Computed values

[r2SCAN+rVV10] bare Al(111), surface Al atom (bonded to 8 Al, and to O of the adsorbate; level with the adsorbate-free surface's top heavy atom; one of 2 alike) beside reacted dicobalt hexacarbonyl tert-butylacetylene (rearranged), coverage 0.91 per nm² (remark: other products may be lower): shortest bond length Al-Al = 2.69 Å, longest bond length Al-Al = 2.99 Å, bond length Al-O (to the adsorbate) = 1.84 Å